We ran PBE on the (110) surface of MoGeSi (space group I4mm) (9.3 Å film) and found that its near-Fermi-level density of states (DOS, window half-width ≈ 0.2 eV) is 0.580 states/eV per atom.
We ran PBE on tetragonal PbBi (space group P4/mmm) and found that its near-Fermi-level density of states (DOS, window half-width ≈ 0.2 eV) is 0.537 states/eV per atom and its average Fermi velocity is 11.05 10⁵ m/s.